Simulation summary

BiPdSe (space group P213) / isotropic Eliashberg theory in r2SCAN / superconducting temperature by isotropic Eliashberg theory in r2SCAN: 0.2 K [expt.: superconducting temperature = 1 K]
In3Te4 (space group R-3m) / r2SCAN+rVV10 / energy of formation: -0.40 eV per atom
SrPt₃Al₂ (space group P6/mmm) / r²SCAN / lowest optical vibration at Γ: 51 cm⁻¹ / highest vibration at Γ, without the longitudinal shift: 374 cm⁻¹
Th₂Al₂C₃ (space group Pnnm) / r²SCAN / density: 8.32 g/cm³ / energy above competing phases: -46 meV/atom / cohesive energy: 6.44 eV/atom / states at Fermi level: 0.06 per eV per atom
Ca₂CdWO₆ (space group P2₁/c) / r²SCAN / electronic permittivity by r2SCAN: 4.47
SrNiSb (space group I41md) / GGA-PBEsol / logarithmic mean energy of the phonons that couple: 11.9 meV / product of λ and the phonons' mean square energy: 55 meV²
SrMgF₄ (space group Cmc2₁) / r²SCAN / density: 3.92 g/cm³ / energy above competing phases: 18 meV/atom / cohesive energy: 5.19 eV/atom [expt.: SrMgF4 (Cmcm): density = 3.9 g/cm³ (X-ray density, X-ray powder diffraction)]
Ca3GeO (space group Pnma) / HSE / energy of formation: -1.60 eV per atom